a mean-field microkinetic model on RPBE//rev-vdW-DF2 (worse than guessing on published processes) gives an AB-type thermal ALD process for NiSi₂ (A = CpNi(η³-allyl), B = Si₃H₈) on NiSi₂(111) with Si termination (doses: 10 Pa for 2 s then 100 Pa for 10 s, with 5 s purges) (remark: this model missed its lab check; growth from the precursor alone may be false; the model has no sink for the precursor's carbon, so any that stays limits growth; no growth of NiSi2, with solid SiC favoured; that may be false, as this functional puts deposition too far uphill) a net Ni growth per cycle (100 °C) of 0.00 atoms/nm² and a net Si growth per cycle (100 °C) of 0.00 atoms/nm².
a mean-field microkinetic model on rev-vdW-DF2 (worse than guessing on published processes) gives thermal ALD of Ni2Si on Ni-terminated δ-Ni2Si(100) (axes b < a < c) from NiCp2, then SiH4, then H2 (doses: 10 Pa for 2 s then 100 Pa for 10 s then 100 Pa for 10 s, with 5 s purges) (remark: this model missed its lab check; the model has no sink for the precursor's carbon, so any that stays limits growth; saturation is unsure, as dense layers rebuild the surface; no growth of Ni2Si, with solid SiC favoured; that may be false, as this functional puts deposition too far uphill; a gap in growth may be false, as a full layer can jam in the model) a net Ni growth per cycle (100 °C) of 0.00 atoms/nm² and a net Si growth per cycle (100 °C) of 0.00 atoms/nm².
a mean-field microkinetic model on rev-vdW-DF2 (worse than guessing on published processes) gives thermal ALD of NiSi on Ni/Si-terminated NiSi(111) from Ni(Me-amd)2, then SiCl4, then H2 (doses: 10 Pa for 2 s then 100 Pa for 10 s then 100 Pa for 10 s, with 5 s purges, Me-amd: N,N'-dimethylacetamidinate) (remark: this model missed its lab check; growth from the precursor alone may be false; the precursor already loosens a ligand as it lands; the model has no sink for the precursor's carbon, so any that stays limits growth; no growth of NiSi, with solid C favoured; that may be false, as this functional puts deposition too far uphill) a net Ni growth per cycle (100 °C) of 0.00 atoms/nm² and a net Si growth per cycle (100 °C) of 0.00 atoms/nm².